Compound	Symmetry	Case	Method	Remark	Formation energy E_f [eV]
Ni4CuIn	F-43m	neutral In-on-Ni antisite (InNi), 24-atom supercell, referenced to the pure elements	DFT-HSE06	not the ground state; doubtful: it includes the strain energy of another functional's geometry	0.72
W5MoN6	P3m1	neutral N vacancy (VN) (site 2 of 6), 48-atom supercell, referenced to the pure elements	DFT-HSE06	doubtful: it includes the strain energy of another functional's geometry	1.33
RhCo2	Fd-3m	neutral Rh vacancy, 24-atom cell, Co-rich	MACE-MPA-0 (machine-learned potential)	-	2.47
YCd2BiO6	R3	neutral H at an interstitial site (H_i), 30-atom supercell, referenced to the pure elements	DFT-r2SCAN	-	-0.24
RbTi5Se8	C2/m	neutral Ti vacancy (VTi) (site 3 of 3), 28-atom supercell, referenced to the pure elements	DFT-r2SCAN	-	2.35
Y10Sn3As3	P-62m	neutral H interstitial, 32-atom cell, from the pure elements	AM05	doubtful: it includes the strain energy of another functional's geometry	-0.66
HfPd9Bi2	P4/mmm	neutral Pd vacancy (VPd) (site 2 of 4), 24-atom supercell, referenced to the pure elements	DFT-PBEsol	-	0.64
trithorium tetranitride	R-3m	neutral Th vacancy (VTh) (4-fold site), 28-atom host supercell, N-rich regime	optB88-vdW	doubtful: it includes the strain energy of another functional's geometry	6.81
ordered In0.25Al0.75As	P-4m2	neutral Al vacancy (VAl) (site 1 of 3), 32-atom supercell, referenced to the pure elements	DFT-HSE06	doubtful: it includes the strain energy of another functional's geometry	4.46
Hf4InTe8	R-3m	neutral In vacancy (VIn), 52-atom supercell, referenced to the pure elements	SCAN+rVV10	doubtful: it includes the strain energy of another functional's geometry	-0.18
CoCl3	-	neutral Co vacancy in a sheet, 32-atom cell, Cl-rich	DFT-HSE06	doubtful: the cell isn't fully relaxed	4.16
Hf6PtSn	Pm-3	neutral Pt vacancy (VPt), 32-atom supercell, referenced to the pure elements	DFT-HSE06	doubtful: it includes the strain energy of another functional's geometry	5.75
K2Y4Cu4Se9	C2/m	neutral Se vacancy (VSe) (site 2 of 5), 38-atom supercell, referenced to the pure elements	r2SCAN+SOC	doubtful: it includes the strain energy of another functional's geometry	3.69
AgCuNiSn	P21/m	neutral Sn vacancy, 32-atom cell, from the pure elements	PET-OMat-S (machine-learned potential)	-	1.01
MnPd2Ga	I4/mmm	neutral Mn-on-Pd antisite, 32-atom cell, from the pure elements	DFT-r2SCAN	-	0.94
Y2IrNiB2N2	P-4m2	neutral Ir vacancy (VIr), 32-atom supercell, referenced to the pure elements	PET-OMat-S (machine-learned potential)	-	3.03